Calculated properties

At the MS1 level, ZrSnPtSeS5 in Cm, monoclinic shows an average electron effective mass of 0.96 m0. At the HISS level, A15 V3Au in Pm-3n, cubic shows an electronic density of states near the Fermi level (within about 0.4 eV) of 0.469 states/eV per atom. According to MACE-MPA-0 (machine-learned potential), the (010) Sc2RhGeSi surface in C2/m, monoclinic (8.0 Å thin film) has a specific surface energy of 1.7 J/m². According to HSE06 hybrid DFT, a neutral Ta vacancy in Ca2TaPt3Si4 in P-4m2 (40-atom cell) has an electronic density of states near the Fermi level (within about 0.4 eV) of 0.338 states/eV per atom.